First-principles data

Within DFT-r2SCAN, hexagonal LaPt3Cu2 (P6/mmm, no. 191) is found to have a permittivity at 633 nm (ε1) of -4.4 and a permittivity at 633 nm (ε2) of 25.

WRhP2 (P63/mmc) was studied in DFT-r2SCAN, where its interband ε2 (0.5 eV) equals 5.2, its interband ε2 (0.75 eV) equals 7.7, its interband ε2 (1 eV) equals 16, its interband ε2 (1.25 eV) equals 23, its interband ε2 (1.5 eV) equals 23 and its interband ε2 (2 eV) equals 17.

Within DFT-r2SCAN, Rh6Zn5P (Immm) is found to have a mean Bader charge (Rh) of -0.40 e, a mean Bader charge (Zn) of 0.48 e and a mean Bader charge (P) of 0.01 e.

Within r²SCAN+rVV10, the 119Sn Mössbauer spectrum of Rb2SnSeS2 (C2/m) is found to have an isomer shift against CaSnO3 or SnO2 (Sn) of 1.36 mm/s, a quadrupole splitting (Sn) of 1.28 mm/s, a field gradient Vzz (Sn) of -13.8 ×10²¹ V/m² and a field gradient's asymmetry (Sn) of 0.84.

orthorhombic Cr3Rh2Ir3 (Immm, no. 71) was studied in DFT-r2SCAN, where its net moment equals 0.3 μB per atom.

Within DFT-r2SCAN, cubic ScZrFeCu (F-43m, no. 216) is found to have a permittivity at 633 nm (ε1) of -4.3 and a permittivity at 633 nm (ε2) of 15.

orthorhombic K2PdPtO4 (Amm2, no. 38) was studied in DFT-r2SCAN, where its electrons per atom (filled shells, O 2p) equals 4.9 and its band centre from the valence band top (filled shells, O 2p) equals -3.40 eV.

Within DFT-r2SCAN, orthorhombic BaPdPt (Imma, no. 74) is found to have a states at Fermi level with spin-orbit coupling of 0.26 per eV per atom.

orthorhombic BaPdBi3 (Pmn21, no. 31) was studied in r²SCAN+rVV10, where its mean Bader basin volume (Ba) equals 27.7 Å³, its mean Bader basin volume (Pd) equals 23.2 Å³ and its mean Bader basin volume (Bi) equals 34.2 Å³.

Within DFT-r2SCAN, KNb(PO4)2 (C2/c) is found to have a mean Bader basin volume (K) of 20.1 Å³, a mean Bader basin volume (Nb) of 9.0 Å³, a mean Bader basin volume (P) of 2.9 Å³ and a mean Bader basin volume (O) of 16.6 Å³.

orthorhombic Hf2NiPt (Amm2, no. 38) was studied in DFT-r2SCAN, where its states at the Fermi level equals 0.50 per eV per atom.

monoclinic LaMnN3 (C2/m, no. 12) was studied in DFT-r2SCAN, where its electron density of states mass equals 1.1 m_e, its effective density of conduction states at 300 K equals 3.1e+19 per cm³, its distance to the next conduction band of its spin equals 0.50 eV, its hole mass equals 3.6 m_e, its hole density of states mass equals 8.7 m_e and its effective density of valence states at 300 K equals 6.4e+20 per cm³.

Ca2PbI6 (R-3m) was studied in r²SCAN+rVV10, where its shear modulus equals 7.5 GPa, its Young's modulus equals 19.0 GPa, its Poisson ratio equals 0.27, its density equals 4.72 g/cm³, its hydrostatic bulk modulus equals 13.7 GPa and its universal anisotropy index equals 0.70.

tetragonal PuMg2H7 (P41212, no. 92) was studied in DFT-r2SCAN, where its energy above hull equals 13 meV/atom, its cohesive energy equals 2.68 eV/atom, its density equals 5.67 g/cm³ and its formation energy with spin-orbit coupling equals -0.369 eV/atom.

Within DFT-r2SCAN, tetragonal MgAu2F8 (I-4, no. 82) is found to have a mean electron mass of 5.60 electron masses.

hexagonal CaHfCu4Al2 (P-6m2, no. 187) was studied in DFT-r2SCAN, where its colour CIELAB (L*) equals 75, its colour CIELAB (a*) equals 0.00, its colour CIELAB (b*) equals 0.00 and its colour CIELAB (C*) equals 0.00.

monoclinic CsK(H6TeO6)(SO4) (P21/c, no. 14) was studied in DFT-r2SCAN, where its bulk over shear modulus equals 2.43, its longitudinal sound speed equals 3.70 km/s, its transverse sound speed equals 1.91 km/s, its mean sound speed equals 2.14 km/s, its Debye temperature equals 273 K and its minimum lattice thermal conductivity equals 0.77 W/(m K).

Within DFT-r2SCAN, Sc4Cr2Si3C3 (C2/c) is found to have a states at the Fermi level of 0.26 per eV per atom.

Within DFT-r2SCAN, tetragonal Ba5Tm8Zn4O21 (I4/m, no. 87) (remark: 4f levels left out) is found to have a gap slope with pressure of -0.2 meV/GPa, a computed gap slope with log volume of 0.02 eV, a computed least direct gap slope with log volume of -0.12 eV and a hydrostatic bulk modulus of 138 GPa.

Within r²SCAN+rVV10, triclinic RbTaSiS5 (P-1, no. 2) is found to have an elastic constant (C11) of 93.7 GPa, an elastic constant (C12) of 5.3 GPa, an elastic constant (C13) of 15.8 GPa, an elastic constant (C22) of 32.3 GPa, an elastic constant (C23) of 21.1 GPa and an elastic constant (C33) of 60.7 GPa.

monoclinic CaV3O5 (P21/m, no. 11) was studied in DFT-HSE06, where its sizes of the largest moments within atomic spheres (V) equals 2.06 μB.

Within r²SCAN+rVV10, monoclinic CsKVS3 (C2/m, no. 12) is found to have an electron density of states mass of 3.0 m_e, an effective density of conduction states at 300 K of 1.3e+20 per cm³, a distance to the next conduction band of 0.40 eV, a hole mass of 4.5 m_e, a hole density of states mass of 9.0 m_e and an effective density of valence states at 300 K of 6.8e+20 per cm³.

Within DFT-HSE06, monoclinic Ca3In2N4 (C2/c, no. 15) is found to have a computed band gap of 1.9 eV.

Within DFT-r2SCAN, hexagonal SrCa2Ag6 (P6/mmm, no. 191) is found to have a permittivity at 633 nm (ε1) of -9.6 and a permittivity at 633 nm (ε2) of 11.